Compound  Space group  Functional  avg. distance from Hf to its 6 NNs [Å]
TiHf2TaSe8  C2/m, monoclinic  r2SCAN+D3(BJ)  2.645